[r²SCAN] SrPdAu4 [#187]: density of states within about 0.4 eV of the Fermi level = 0.268 states/eV per atom
[HISS] PtPdNiAl [#47]: density of states within about 0.4 eV of the Fermi level = 0.169 states/eV per atom, spin polarisation near the Fermi level = -8.48 %, largest spin moment on one atom = 0.932 μB
[TM] BaAg2As2 [#139]: density of states within about 0.4 eV of the Fermi level = 0.361 states/eV per atom
[LDA+SOC] HfTi6In [#187]: density of states within about 0.4 eV of the Fermi level = 1.313 states/eV per atom